NbTaSr2N2O4 [I4, #79] by MACE-MPA-0 (machine-learned potential) → volume 13.6 Å³ per atom
SnZrHf2Te6S2 [P2/m, #10] by rev-vdW-DF2 → volume 29.5 Å³ per atom
NbFe2Ni8 [C2/m] by HSE → theoretical band gap Eg 0.00 eV
Ni2VTe6 [C2/m, #12] by BEEF-vdW → net magnetization 0.21 Bohr magnetons per atom
Al3Ni [Pmmm, #47] by vdW-DF (remark: without LO-TO splitting) → ω_max(Γ) 364 cm-1
MgSr2Se3 [Immm, #71] by r²SCAN (remark: doubtful) → me* 0.40 m_e
CaPbMo2O8 [I-4] by GGA-PBEsol → K0 77 GPa
AlRuBi2O6 [R-3m, #166] by PBEsol+U → electronic DOS in a window of about ±0.2 eV centered on the Fermi energy 0.325 states/eV per atom, spin polarisation near the Fermi level -87.97 %, maximum local spin moment 0.792 μ_B